{"formula": "C18H18Cl2F4N2Pd", "sg": "P-1", "xc": "r2SCAN+rVV10 shifted to the HSE06 gap", "RI (long-wavelength limit)": 1.75, "ion-clamped dielectric constant": 3.05, "real refractive index (589 nm)": 1.79, "birefringence in the long-wavelength limit": 0.179, "birefringence at a wavelength of 589 nm": 0.199, "Vd": 25}
{"formula": "CsNa2PuCl6", "sg": "R3", "xc": "r2SCAN+U", "convex hull distance ΔE_hull [meV/atom]": 38, "mass density [g/cc]": 3.48}
{"formula": "K2PdVS4", "sg": "Fddd", "xc": "r2SCAN+rVV10", "per-atom electron population of the occupied S(3p) states": 4.7, "centroid of the occupied S 3p PDOS (EF = 0) [eV]": -3.03}
{"formula": "La2AlRhO6", "sg": "Fm-3m", "xc": "r²SCAN", "shear modulus G [GPa]": 96.3, "elastic modulus [GPa]": 250, "Poisson ratio (ν)": 0.30, "mass density [g/cc]": 7.25, "hydrostatic bulk modulus [GPa]": 209, "elastic anisotropy index Aᵁ": 0.55}
{"formula": "Sr2NpHfO6", "sg": "C2/m", "xc": "r2SCAN+U", "convex hull distance ΔE_hull [meV/atom]": 30, "mass density [g/cc]": 7.67}
{"formula": "Eu2AgGa7", "sg": "P-4m2", "xc": "r²SCAN", "mean Eu Bader volume [Å^3]": 20.7, "mean Ag Bader volume [Å^3]": 21.8, "mean Ga Bader volume [Å^3]": 19.8}
{"formula": "C13H13BrN2O5", "sg": "P21", "xc": "r2SCAN+rVV10", "computed lowest direct bandgap [eV]": 2.33}
{"formula": "Li7Mg", "sg": "Fm-3m", "xc": "r²SCAN", "unscreened Drude plasma frequency ħω_p [eV]": 6.06, "lowest-energy plasmon [eV]": 8.11, "LSPR quality factor −ε′/ε″ (λ = 633 nm)": 5.2, "solar absorptance at zero transmittance [%]": 12, "daylight transmission at 10 nm thickness [%]": 64, "interband ε2 averaged over 800–2500 nm": 8.3}